Q: What does DFT (PBE) give for tetragonal CsO$_2$?
A: The E$_f$ is -0.95 eV/atom.
Experiment gives CsO2 (I4/mmm) a formation enthalpy of -286.2 kJ/mol (single crystal, 298 K).

Task: estimate the WC result for manganese nickel palladium germanide (Mn$_2$NiPd$_3$Ge$_3$) [Amm2].
Answer: calculated band gap 0.00 eV

Q: What does HSE06 hybrid DFT give for a Ge$_5$SSe$_2$Te$_2$(010) slab [Cm] (thickness t = 4.0 Å)?
A: The calculated band gap is 1.40 eV.

Q: What does optB86b-vdW give for a Si(001) slab (5.5 Å layer with hydrogen surface passivation)?
A: The E$_{vac}$ − E$_{VBM}$ is 5.52 eV.

Q: What does HSE03 give for chalcopyrite CuInSe2 [I-42d]?
A: The calculated band gap is 0.57 eV.
Experimentally, CuInSe2 (I-42d) has a band gap of 1.03 eV.

Task: estimate the DFT-LDA result for In2Ga3P2Sb3 [Imm2].
Answer: volume 26.6 Å3/atom

Q: What does EAM (force field) give for intermetallic PtNi$_2$Cu$_2$Al$_5$ [P3m1]?
A: The arithmetic mean of the Voigt and Reuss shear moduli is 17.41 GPa, the polycrystalline Young's modulus (Hill) is 48.90 GPa, the C$_{11}$ is 107.0 GPa, the C$_{12}$ is 90.93 GPa, the C$_{13}$ is 57.78 GPa and the C$_{33}$ is 139.9 GPa.

Q: What does r2SCAN meta-GGA give for neutral P$_{\mathrm{i}}$ in gallium phosphide (GaP) [R$\bar{3}$m] (gallium-rich, 28 atoms/cell)?
A: The energy of formation is 3.97 eV.

Task: estimate the DFT (PBEsol) result for the (11-20) surface of RuIr [P-6m2] (6.8 Å film).
Answer: electron work function 4.71 eV

Task: estimate the DFT (PBEsol) result for neutral V$_{\mathrm{K}}$ in tetragonal F$_2$HK (32 atoms/cell).
Answer: net spin magnetic moment per cell 1 Bohr magnetons and largest local magnetic moment (spin contribution) 0.042 Bohr magnetons

Q: What does r2SCAN meta-GGA give for titanium tantalum niobium carbide (TiTaNbC$_3$) [I4mm]?
A: The volume is 10.9 Å3/atom.

Q: What does DFT-LDA give for an ordered Ga$_{0.75}$Al$_{0.25}$N(010) slab [Cm] (thickness t = 6.3 Å)?
A: The ⟨d$_{NN}$⟩ is 1.837 angstrom, the geometric slab thickness excluding atomic radii is 4.777 angstrom and the minimum interatomic distance is 1.773 angstrom.

Q: What does DFT (PBE) give for Au$_{\mathrm{Zn}}$ in strontium palladium zinc silicide (SrPdZnSi$_2$) [I$\bar{4}$m2] (site fraction 1/5)?
A: The density of states within about 0.4 eV of the Fermi energy is 0.345 states/eV per atom.

Q: What does DFT (PBEsol) give for the (010) facet of scandium indium aluminum nitride (Sc$_2$In$_2$AlN$_5$) [Imm2] (thickness t = 4.5 Å)?
A: The E$_{vac}$ − E$_{VBM}$ is 4.26 eV.

Q: What does DFT-LDA give for an intermetallic CuAl$_2$(010) slab [Cmmm] (thickness t = 17.4 Å) (remark: doubtful: it includes the strain energy of another functional's geometry)?
A: The γ$_{surf}$ is 1.33 J m-2.

Q: What does PET-OMat-S (machine-learned potential) give for AlAsGaSb [R3m]?
A: The lowest Γ-point phonon frequency excluding acoustic modes (imaginary reported as negative) is 55.50 cm⁻¹.